{"formula": "amorphous ternary Ga-Zn-O oxide, Ga:Zn = 5:1 by atom count", "xc": "r2SCAN meta-GGA", "remark": "a learned potential made the glass; not checked against measurements", "⟨m_e*⟩ [m_0]": 0.281}